Computed values

[r2SCAN+rVV10] polar orthorhombic Hf0.5Zr0.5O2 (space group 29) with cation-site Gd at 6.25% and compensating O vacancies on 1.56% of the O sublattice, (111) layer biaxially strained by -3%, one Hf15Zr15Gd2O63 quasirandom cell, no configurational averaging: mean atomic charge of Gd from Bader analysis = 2.19 e, mean atomic charge of Hf from Bader analysis = 2.72 e, mean atomic charge of Zr from Bader analysis = 2.68 e, mean atomic charge of O from Bader analysis = -1.35 e